Calculated properties

At the r²SCAN+rVV10 level, SnSe [P2_1/m] shows a density of 6.117 g/cm³, an average distance from each atom to its closest neighbor of 2.751 angstrom, a unit-cell edge length a of 4.394 angstrom, a unit cell dimension b of 4.177 angstrom, a length of lattice vector c of 6.173 angstrom and a conventional unit-cell parameter β of 108.7 °. Experiment gives SnSe (orthorhombic, Pnma) a density of 6.18 g/cm³.
According to GGA-PBEsol, Ta4V2FeRu [P4/mmm] (1 + 1 superlattice) has a density of 13.68 g/cm³, an average distance from each atom to its closest neighbor of 2.676 angstrom, a unit-cell edge length a of 3.092 angstrom, a length of lattice vector c of 12.48 angstrom, an avg. distance from Fe to its 8 NNs of 2.651 angstrom and an avg. distance from Ru to its 8 NNs of 2.718 angstrom.
According to GGA-PBEsol, CoPdMnNi [P3m1] (3/3 superlattice) (remark: doubtful) has a density of 9.985 g/cm³, an average distance from each atom to its closest neighbor of 2.457 angstrom, a unit-cell edge length a of 2.552 angstrom, a length of lattice vector c of 24.68 angstrom, an avg. distance from Ni to its 12 NNs of 2.542 angstrom and an avg. distance from Mn to its 12 NNs of 2.541 angstrom.
According to GGA-PBEsol, Nb2Mo4Co3Ru3 [Pmm2] (2 + 2 superlattice) has a density of 10.46 g/cm³, an average distance from each atom to its closest neighbor of 2.630 angstrom, a unit-cell edge length a of 2.761 angstrom, a unit cell dimension b of 12.99 angstrom, a length of lattice vector c of 9.293 angstrom and an avg. distance from Ru to its 12 NNs of 2.719 angstrom.
At the r²SCAN level, SnAu [P6/mmm] (3/3 superlattice) shows a density of 11.36 g/cm³, an average distance from each atom to its closest neighbor of 2.779 angstrom, a unit-cell edge length a of 3.055 angstrom, a length of lattice vector c of 17.13 angstrom, an avg. distance from Sn to its 8 NNs of 3.039 angstrom and an avg. distance from Au to its 8 NNs of 2.972 angstrom. Experiment gives SnAu (P63/mmc) a density of 11.833 g/cm³ (287.8 K, specific gravity of alloy at this composition).
At the r²SCAN level, ordered Hf1.5Ti1.5Au [Pmma] (2/2 superlattice) shows a density of 11.81 g/cm³, an average distance from each atom to its closest neighbor of 2.868 angstrom, a unit-cell edge length a of 4.368 angstrom, a unit cell dimension b of 7.995 angstrom, a length of lattice vector c of 8.637 angstrom and an avg. distance from Hf to its 12 NNs of 3.039 angstrom.
According to r²SCAN, BaNi2Ga [R-3m] has a density of 6.481 g/cm³, an average distance from each atom to its closest neighbor of 2.576 angstrom, a unit-cell edge length a of 4.184 angstrom and an avg. distance from Ni to its 6 NNs of 2.453 angstrom.
According to r²SCAN, LuScNAs [P2/m] (1/1 superlattice) has a density of 7.711 g/cm³, an average distance from each atom to its closest neighbor of 2.470 angstrom, a unit-cell edge length a of 6.150 angstrom, a unit cell dimension b of 3.545 angstrom, a length of lattice vector c of 6.435 angstrom and a conventional unit-cell parameter β of 108.5 °.
According to GGA-PBEsol, Mn2FePb3 [Cmmm] has a density of 11.34 g/cm³, an average distance from each atom to its closest neighbor of 2.717 angstrom, a unit-cell edge length a of 5.411 angstrom, a unit cell dimension b of 9.321 angstrom, a length of lattice vector c of 4.573 angstrom and an avg. distance from Pb to its 6 NNs of 2.744 angstrom.
At the HSE level, LaYTa2O8 [P2] (1/1 superlattice) shows a density of 7.619 g/cm³, an average distance from each atom to its closest neighbor of 1.987 angstrom, a unit-cell edge length a of 5.208 angstrom, a unit cell dimension b of 5.616 angstrom, a length of lattice vector c of 5.384 angstrom and a conventional unit-cell parameter β of 96.62 °.
At the r²SCAN+D3(BJ) level, Zr2MoWSe8 [Pm] (1 + 1 superlattice) shows a density of 6.736 g/cm³, an average distance from each atom to its closest neighbor of 2.574 angstrom, a unit-cell edge length a of 6.091 angstrom, a unit cell dimension b of 3.463 angstrom, a length of lattice vector c of 12.98 angstrom and a conventional unit-cell parameter β of 99.98 °.
At the r²SCAN level, Ti2CuZn3 [R-3m] shows a density of 6.838 g/cm³, an average distance from each atom to its closest neighbor of 2.614 angstrom, a unit-cell edge length a of 4.977 angstrom, a length of lattice vector c of 12.07 angstrom and an avg. distance from Cu to its 6 NNs of 2.472 angstrom.
According to r²SCAN, Sc4Zn2SeS [C2/m] (2/2 superlattice) has a density of 4.551 g/cm³, an average distance from each atom to its closest neighbor of 2.602 angstrom, a unit-cell edge length a of 21.09 angstrom, a unit cell dimension b of 3.751 angstrom, a length of lattice vector c of 7.778 angstrom and a conventional unit-cell parameter β of 90.17 °.
At the r²SCAN level, cubic RuTe2 shows a density of 8.861 g/cm³, an average distance from each atom to its closest neighbor of 2.667 angstrom, a unit-cell edge length a of 6.440 angstrom and an avg. distance from Ru to its 6 NNs of 2.667 angstrom. Measurements on it find a density of 9.066 g/cm³ (pyrite) and a = 6.403 Å (pyrite).
According to r²SCAN, Zr2HfTiSi4 [P2_1] (2/2 superlattice) has a density of 6.444 g/cm³, an average distance from each atom to its closest neighbor of 2.552 angstrom, a unit-cell edge length a of 6.861 angstrom, a unit cell dimension b of 5.223 angstrom, a length of lattice vector c of 7.496 angstrom and a conventional unit-cell parameter β of 90.01 °.
At the r²SCAN level, In2NbVO8 [Amm2] (1/1 superlattice) shows a density of 4.893 g/cm³, an average distance from each atom to its closest neighbor of 1.831 angstrom, a unit-cell edge length a of 6.660 angstrom, a unit cell dimension b of 5.908 angstrom, a length of lattice vector c of 8.651 angstrom and an avg. distance from V to its 4 NNs of 1.729 angstrom.